First-principles data

| crystal | space group | case | theory | result |
|---|---|---|---|---|
| Ta2BaSe4 | #57 | - | optB88-vdW | net moment 0.0 μB per atom |
| V2BiTe3I | #156 | - | r2SCAN+D4 | energy of formation -0.5 eV per atom |
| Cu2PbO4 | #88 | (213) surface plane | r2SCAN+U+rVV10 | surface energy 1.4 J/m² |
| In13Ni6Na | #119 | - | DFT-r2SCAN | energy of formation -0.2 eV per atom |